compound, case, functional, remark, result
gas-phase reaction Ru(cod)(CO)3 → Ru(CO)3 + cod, "cod: 1,5-cyclooctadiene", r²SCAN+rVV10//PBE0-D3(BJ), not checked against measurements, reaction enthalpy at 298 K 256.9 kJ/mol
gas-phase conversion of ZnCl2 to Zn(HCOO)Cl via protonolysis by HCOOH with release of HCl, -, PW6B95-D3(BJ)//ωB97X-D3(BJ), -, reaction enthalpy at 298 K 27.0 kJ/mol
gas-phase reaction Al(CH3CH(CH2)CH3)2(acac) → Al(CH3CH(CH2)CH3)(CH3CHCH2)(acac) + CH3, acac: acetylacetonate, optB88-vdW//PBE0-D3(BJ), not checked against measurements, reaction enthalpy at 298 K 326.0 kJ/mol
gas-phase reaction SeH(iBu) → Se + isobutane, -, PBE0-D3(BJ), not checked against measurements, reaction enthalpy at 298 K 160.7 kJ/mol; reaction entropy at 298 K and 1 bar 108 J/(mol K)
gas-phase reaction Ti(N(CH3)2)2Cl2 → Ti(N(CH3)2)2Cl + Cl, -, CCSD(T)//PBE0-D3(BJ), not checked against measurements, reaction enthalpy at 298 K 448.7 kJ/mol
gas-phase ligand-exchange reaction MoF6 + SiH2Cl2 → MoClF5 + SiH2ClF, -, PW6B95-D3(BJ)//ωB97X-D3(BJ), not checked against measurements, reaction enthalpy at 298 K -20.4 kJ/mol
gas-phase ligand-exchange reaction NbF5 + Al(CH3)3 → Nb(CH3)F4 + Al(CH3)2F, -, PBE0-D3(BJ)//ωB97X-D3(BJ), not checked against measurements, reaction enthalpy at 298 K -40.7 kJ/mol
gas-phase reaction Al(iPr-amd)I2 → AlI2 + iPr-amd, "iPr-amd: N,N'-diisopropylacetamidinate", rev-vdW-DF2//PBE0-D3(BJ), not checked against measurements, reaction enthalpy at 298 K 469.2 kJ/mol